Calculated properties

When a Zn atom (with a share of the trapped electrons; neighbours O at 1.97, 2.03 and 2.08 Å; nearest metal Zn at 2.42 Å; 1.64 Å from the defect) at an O vacancy with one H 2.4 Å away (charge -1; as H on metal; the missing O was bonded to 1 In, 1 Ga and 2 Zn; the metals nearest to the vacant site are Zn at 1.5 Å, Zn at 1.6 Å, In at 2.0 Å, Ga at 3.0 Å and Ga at 3.6 Å) in a-In–Ga–Zn–O with cation ratio In:Ga:Zn = 1:1:2 is calculated with r²SCAN ΔSCF (remark: not checked against measurements; a learned potential made the glass; it may ionize in a larger cell; metals trap two of the electrons, and in HSE06 such forms are almost never as stable as charge +1; includes a lasting rearrangement of the glass; without the cell's charged background, about 0.2 eV higher per unit of positive charge), the Zn 2p XPS binding energy shift vs. the mean over Zn atoms in the defect-free film is -0.36 eV.
We ran HSE06 ΔSCF on r²SCAN geometries on a Zn atom (neighbours O at 1.93, 1.94 and 2.00 Å; H at 1.69 Å; nearest metal Ga at 2.90 Å; 1.69 Å from the defect) at interstitial H (charge -1; as H on metal; nearest metals Zn at 1.7 Å, Ga at 1.8 Å, Ga at 2.7 Å, Zn at 2.8 Å and Zn at 3.0 Å) in amorphous Ga-Zn-O with Ga:Zn = 1:2 (remark: not checked against measurements; a learned potential made the glass; usually not the lowest form at this charge; includes a lasting rearrangement of the glass; without the cell's charged background, about 0.2 eV higher per unit of positive charge) and found that its Zn 2p XPS binding energy shift vs. the mean over Zn atoms in the defect-free film is 0.00 eV.
When a Zn atom (neighbours O at 1.83, 1.92 and 1.93 Å; nearest metal Zn at 2.78 Å; 2.28 Å from the defect) at an O vacancy (charge +2; the missing O was bonded to 1 In and 3 Zn; nearest metals Zn at 2.3 Å, In at 2.4 Å, Zn at 2.8 Å, Zn at 2.9 Å and Zn at 3.0 Å) in amorphous In-Zn oxide (In:Zn = 1:2) is calculated with r²SCAN ΔSCF (remark: not checked against measurements; a learned potential made the glass; without the cell's charged background, about 0.2 eV higher per unit of positive charge), the Zn 2p XPS binding energy shift vs. the mean over Zn atoms in the defect-free film is 0.89 eV.
When a metal with a share of the trapped electrons at an O vacancy holding one H (charge -1; with two electrons trapped on metals) in amorphous In-Zn-O with In:Zn = 1:1 is calculated with r²SCAN ΔSCF (remark: not checked against measurements; a learned potential made the glass; without the cell's charged background, about 0.2 eV higher per unit of positive charge; most sites may ionize in a larger cell; most sites are probably less stable than at charge +1), the average Zn 2p binding energy shift for 7 sites occupied by Zn, with respect to the Zn average in the defect-free film is 0.10 eV, the lower end of the range of Zn 2p binding-energy shifts ΔEb at 7 Zn sites (zero at the Zn mean of the film without defects) is -0.30 eV and the Zn 2p core-level binding energy shift relative to the Zn average in the defect-free film (maximum over 7 sites where the atom is Zn) is 0.55 eV.
We ran r²SCAN ΔSCF on a Zn atom (neighbours O at 1.97, 2.02 and 2.10 Å; H at 1.68 Å; nearest metal Ga at 3.01 Å; 1.68 Å from the defect) at interstitial H (charge -1; as H on metal; nearest metals Zn at 1.7 Å, Ga at 1.9 Å, Ga at 2.8 Å, In at 2.8 Å and Zn at 2.9 Å) in amorphous In-Ga-Zn oxide (In:Ga:Zn = 1:3:6) (remark: not checked against measurements; a learned potential made the glass; usually not the lowest form at this charge; without the cell's charged background, about 0.2 eV higher per unit of positive charge) and found that its Zn 2p XPS binding energy shift vs. the mean over Zn atoms in the defect-free film is 0.10 eV.
We ran HSE06 ΔSCF on r²SCAN geometries on a Zn atom (with a share of the trapped electrons; neighbours O at 1.97, 2.00 and 2.05 Å; nearest metal In at 2.55 Å; 1.98 Å from the defect) at an O vacancy with one H 4.0 Å away (charge -1; as H on metal; the missing O was bonded to 4 Zn; the metals nearest to the vacant site are In at 1.9 Å, Zn at 2.0 Å, Zn at 2.0 Å, Zn at 2.0 Å and In at 3.2 Å) in amorphous In-Zn-O with In:Zn = 1:5 (remark: not checked against measurements; a learned potential made the glass; it may ionize in a larger cell; metals trap two of the electrons, and in HSE06 such forms are almost never as stable as charge +1; without the cell's charged background, about 0.2 eV higher per unit of positive charge) and found that its Zn 2p XPS binding energy shift vs. the mean over Zn atoms in the defect-free film is -0.21 eV.
When a Zn atom (bonded to 3 O at 1.94 to 2.01 Å and 1 N at 2.01 Å; bonded to the added N; 2.3 Å into the amorphous InGaZnO4 from the interface) at N on O's site with added H (charge +6; 0.2 Å into the amorphous InGaZnO4 from the interface) in a stack of amorphous InGaZnO₄ with an amorphous SiO₂ overlayer (model #2) is calculated with r²SCAN ΔSCF on HSE06 geometries (remark: atoms' shifts narrowly missed their lab check; one small model of the interface; includes a wider rearrangement of the stack; an unsure alignment), the Zn 2p chemical shift from the average binding energy in the bulk-like region of the amorphous InGaZnO₄ in the absence of the defect is 1.78 eV.
When a Zn atom (neighbours O at 1.89, 2.00, 2.23 and 2.30 Å; H at 1.74 Å; nearest metal In at 3.11 Å; 1.74 Å from the defect) at an O vacancy holding one H (charge +1; as H on metal; the missing O was bonded to 4 In and 1 Zn; nearest metals Zn at 2.1 Å, In at 2.3 Å, In at 2.3 Å, In at 2.5 Å and In at 2.7 Å) in amorphous In-Zn-O with In:Zn = 2:1 is calculated with r²SCAN ΔSCF (remark: not checked against measurements; a learned potential made the glass; without the cell's charged background, about 0.2 eV higher per unit of positive charge), the Zn 2p XPS binding energy shift vs. the mean over Zn atoms in the defect-free film is 0.31 eV.
When a Zn atom (bonded to 4 O at 1.91 to 2.00 Å; 2.4 Å from the defect's centre; 6.6 Å into the amorphous In3GaZn2O8 from the interface) at interstitial H (charge +1; 6.8 Å into the amorphous In3GaZn2O8 from the interface) in a stack of amorphous Al2O3 on amorphous In3GaZn2O8 is calculated with r²SCAN ΔSCF on HSE06 geometries (remark: atoms' shifts narrowly missed their lab check; one small model of the interface), the ΔBE (Zn 2p, same atom, with defect minus without) is 0.79 eV.
We ran r²SCAN ΔSCF on a Zn atom (neighbours O at 1.96, 1.97 and 2.06 Å; H at 1.82 Å; nearest metal Ga at 2.97 Å; 1.82 Å from the defect) at an O vacancy with one H 2.5 Å away (charge -1; as H on metal; the missing O was bonded to 2 In, 1 Ga and 1 Zn; the metals nearest to the vacant site are In at 1.6 Å, Ga at 1.7 Å, Zn at 2.3 Å, In at 2.6 Å and In at 3.5 Å) in a-In–Ga–Zn–O with cation ratio In:Ga:Zn = 2:3:1 (remark: not checked against measurements; a learned potential made the glass; metals trap two of the electrons, and in HSE06 such forms are almost never as stable as charge +1; without the cell's charged background, about 0.2 eV higher per unit of positive charge) and found that its Zn 2p XPS binding energy shift vs. the mean over Zn atoms in the defect-free film is 0.30 eV.
We ran PBEsol ΔSCF on HSE06 geometries on a Zn atom (bonded to 4 O at 1.91 to 2.15 Å; 2.1 Å from the defect's centre; 0.1 Å into the amorphous Al2O3 from the interface) at an O vacancy (charge +2; 1.0 Å into the amorphous InGaZn4O7 from the interface) in a stack of amorphous Al2O3 on amorphous InGaZn4O7 (remark: atoms' shifts narrowly missed their lab check; one small model of the interface; includes a wider rearrangement of the stack; includes this model's interface dipole) and found that its Zn 2p chemical shift from the average binding energy in the bulk-like region of the amorphous InGaZn₄O₇ in the absence of the defect is 1.16 eV, its initial-state component of the Zn 2p binding-energy shift, referenced to the average peak position inside the pristine a-InGaZn₄O₇ is 0.88 eV and its Zn 2p CLS, screening part (ref. mean line inside defect-free a-InGaZn₄O₇) is 0.28 eV.
When the metal atom (of those within 4 Å) whose 1s level changes most at an O vacancy (charge +2) in amorphous InGaZnO₄ generated with a cooling rate of 3 K/ps is calculated with HSE06 ΔSCF on r²SCAN geometries (remark: not checked against measurements; a learned potential made the glass; without the cell's charged background, about 0.2 eV higher per unit of positive charge; some sites include a lasting rearrangement of the glass), the average Zn 2p binding energy shift for 12 sites occupied by Zn, with respect to the Zn average in the defect-free film is 0.73 eV, the lower end of the range of Zn 2p binding-energy shifts ΔEb at 12 Zn sites (zero at the Zn mean of the film without defects) is 0.24 eV, the Zn 2p core-level binding energy shift relative to the Zn average in the defect-free film (maximum over 12 sites where the atom is Zn) is 1.26 eV and the mean Zn 2p binding energy of the 8 sites bound to 4 O minus that of all Zn atoms in the defect-free film is 0.55 eV.
We ran r²SCAN ΔSCF on a Zn atom (neighbours O at 1.95, 1.95, 2.01 and 2.08 Å; nearest metal Zn at 3.18 Å; 2.48 Å from the defect) at interstitial H (charge +1; as a hydroxyl; nearest metals Zn at 2.5 Å, Zn at 2.5 Å, Ga at 2.5 Å, In at 2.7 Å and In at 3.2 Å) in a-In–Ga–Zn–O with cation ratio In:Ga:Zn = 2:1:2 (remark: not checked against measurements; a learned potential made the glass; without the cell's charged background, about 0.2 eV higher per unit of positive charge) and found that its Zn 2p XPS binding energy shift vs. the mean over Zn atoms in the defect-free film is 0.46 eV.
We ran PBEsol ΔSCF on r²SCAN geometries on a vacancy of Zn next to interstitial H in zinc-blende ZnS (F-43m) (charge -1, atom: Zn with 4 S at 2.27 to 2.38 Å, 3.7 Å from the defect) (remark: such values missed their lab check, which had only other elements) and found that its ΔBE(Zn 2p) vs. defect-free bulk is -0.55 eV.
We ran r²SCAN ΔSCF on HSE06 geometries on a Zn atom (bonded to 4 O at 1.95 to 2.12 Å; 2.0 Å from the defect's centre; 1.5 Å into the amorphous InGaZn4O7 from the interface) at an O vacancy (charge 0; 0.6 Å into the amorphous InGaZn4O7 from the interface) in a stack of a-HfO₂/a-InGaZn₄O₇ stack (remark: atoms' shifts narrowly missed their lab check; one small model of the interface) and found that its ΔBE (Zn 2p, same atom, with defect minus without) is -0.10 eV.
We ran LAK ΔSCF on r²SCAN geometries on a Zn atom (with a share of the trapped electrons; neighbours O at 1.94, 2.00 and 2.19 Å; nearest metal Ga at 2.53 Å; 1.48 Å from the defect) at an O vacancy (charge 0; the missing O was bonded to 1 In, 1 Ga and 1 Zn; nearest metals Zn at 1.5 Å, Ga at 1.7 Å, In at 2.5 Å, In at 3.1 Å and Ga at 3.4 Å) in a-In–Ga–Zn–O with cation ratio In:Ga:Zn = 3:2:1 (remark: not checked against measurements; a learned potential made the glass) and found that its Zn 2p XPS binding energy shift vs. the mean over Zn atoms in the defect-free film is 0.27 eV.
We ran HSE06 ΔSCF on r²SCAN geometries on a Zn atom (with a share of the trapped electrons; neighbours O at 1.95 and 2.13 Å; H at 1.64 Å; nearest metal Zn at 2.40 Å; 1.6 Å from the defect) at an O vacancy holding one H (charge -1; as H on metal; the missing O was bonded to 1 Ga and 3 Zn; nearest metals Zn at 1.6 Å, Zn at 2.2 Å, Zn at 2.2 Å, Ga at 2.3 Å and Zn at 3.3 Å) in amorphous Ga-Zn-O with Ga:Zn = 1:5 (remark: not checked against measurements; a learned potential made the glass; it may ionize in a larger cell; metals trap two of the electrons, and in HSE06 such forms are almost never as stable as charge +1; without the cell's charged background, about 0.2 eV higher per unit of positive charge) and found that its Zn 2p XPS binding energy shift vs. the mean over Zn atoms in the defect-free film is 0.10 eV.
When a Zn atom (neighbours O at 1.96, 1.96, 2.07 and 2.08 Å; nearest metal Ga at 2.92 Å; 3.93 Å from the defect) at an O vacancy (charge +2; the missing O was bonded to 3 Ga; nearest metals Ga at 1.5 Å, Ga at 2.0 Å, Ga at 2.8 Å, Ga at 3.0 Å and Ga at 3.4 Å) in amorphous Ga-Zn-O with Ga:Zn = 5:1 is calculated with LAK ΔSCF on r²SCAN geometries (remark: not checked against measurements; a learned potential made the glass; without the cell's charged background, about 0.2 eV higher per unit of positive charge), the Zn 2p XPS binding energy shift vs. the mean over Zn atoms in the defect-free film is -0.25 eV.
We ran HSE06 ΔSCF on r²SCAN geometries on a Zn atom (with a share of the trapped electrons; neighbours O at 1.90 and 2.01 Å; nearest metal In at 2.55 Å; 1.17 Å from the defect) at an O vacancy (charge 0; the missing O was bonded to 1 In and 2 Zn; nearest metals Zn at 1.2 Å, In at 1.8 Å, Zn at 2.5 Å, Zn at 3.3 Å and Zn at 3.3 Å) in a-In–Ga–Zn–O with cation ratio In:Ga:Zn = 2:1:3 (remark: not checked against measurements; a learned potential made the glass) and found that its Zn 2p XPS binding energy shift vs. the mean over Zn atoms in the defect-free film is 0.60 eV.
When a Zn atom (with a share of the trapped electrons; neighbours O at 1.98 and 2.07 Å; nearest metal Ga at 2.47 Å; 1.25 Å from the defect) at an O vacancy (charge 0; the missing O was bonded to 2 Ga and 1 Zn; nearest metals Zn at 1.3 Å, Ga at 1.5 Å, Ga at 2.9 Å, Ga at 3.2 Å and Ga at 3.3 Å) in amorphous In-Ga-Zn oxide (In:Ga:Zn = 1:4:1) is calculated with r²SCAN ΔSCF (remark: not checked against measurements; a learned potential made the glass), the Zn 2p XPS binding energy shift vs. the mean over Zn atoms in the defect-free film is 0.49 eV.
We ran LAK ΔSCF on r²SCAN geometries on a Zn atom (neighbours O at 2.01, 2.07 and 2.21 Å; H at 1.63 and 1.79 Å; nearest metal Ga at 2.95 Å; 1.63 Å from the defect) at an O vacancy holding two H (charge 0; as two H on metals; the missing O was bonded to 2 Ga and 2 Zn; nearest metals Zn at 1.7 Å, Ga at 2.0 Å, Ga at 2.2 Å, Zn at 2.4 Å and Zn at 3.5 Å) in amorphous Ga-Zn-O with Ga:Zn = 2:1 (remark: not checked against measurements; a learned potential made the glass) and found that its Zn 2p XPS binding energy shift vs. the mean over Zn atoms in the defect-free film is 0.21 eV.
We ran r²SCAN ΔSCF on a Zn atom (neighbours O at 1.95, 1.99 and 2.04 Å; H at 1.64 Å; nearest metal Zn at 2.84 Å; 1.64 Å from the defect) at interstitial H (charge -1; as H on metal; nearest metals Zn at 1.6 Å, Ga at 1.8 Å, Zn at 2.4 Å, Ga at 3.0 Å and Zn at 3.1 Å) in amorphous Ga-Zn oxide (Ga:Zn = 1:1) (remark: not checked against measurements; a learned potential made the glass; usually not the lowest form at this charge; without the cell's charged background, about 0.2 eV higher per unit of positive charge) and found that its Zn 2p XPS binding energy shift vs. the mean over Zn atoms in the defect-free film is -0.25 eV.
We ran LAK ΔSCF on r²SCAN geometries on a Zn atom (with a share of the trapped electrons; neighbours O at 1.98, 2.00 and 2.04 Å; nearest metal In at 2.58 Å; 2.99 Å from the defect) at interstitial H (charge -1; as a hydroxyl; nearest metals In at 2.5 Å, In at 2.6 Å, In at 2.6 Å, Ga at 2.7 Å and Zn at 3.0 Å) in a-In–Ga–Zn–O with cation ratio In:Ga:Zn = 5:1:3 (remark: not checked against measurements; a learned potential made the glass; it may ionize in a larger cell; metals trap two of the electrons, and in HSE06 such forms are almost never as stable as charge +1; without the cell's charged background, about 0.2 eV higher per unit of positive charge) and found that its Zn 2p XPS binding energy shift vs. the mean over Zn atoms in the defect-free film is -0.18 eV.
When a Zn atom (bonded to 3 O at 1.90 to 2.04 Å and 1 N at 2.01 Å; bonded to the added N; 1.3 Å into the amorphous In3GaZn2O8 from the interface) at an O vacancy with added NH (charge +2; 0.4 Å into the amorphous In3GaZn2O8 from the interface) in a stack of a-HfO₂/a-In₃GaZn₂O₈ stack is calculated with PBEsol ΔSCF on HSE06 geometries (remark: atoms' shifts narrowly missed their lab check; one small model of the interface; includes a wider rearrangement of the stack; the passivant doesn't stay bonded at the defect; a lower structure may be missing), the ΔBE (Zn 2p, same atom, with defect minus without) is 0.22 eV, the initial-state Zn 2p binding energy shift relative to the same atom in the defect-free structure is 0.41 eV and the Zn 2p chemical shift due to final-state effects, relative to the same atom in the defect-free system is -0.19 eV.
We ran PBEsol ΔSCF on r²SCAN geometries on a pair made of a carbon atom occupying a nitrogen lattice site and a zinc atom occupying an aluminum lattice site in wurtzite aluminium nitride (P6₃mc) (charge 0, atom: Zn with 3 N at 1.96 Å and 1 C at 2.24 Å, part of the defect) (remark: such values missed their lab check, which had only other elements; the ground state's spin is unsure; less sure, as charge may have moved towards the hole) and found that its Zn 2p core-level binding energy shift relative to substitutional Zn on the Al site in charge state -1 is 1.20 eV.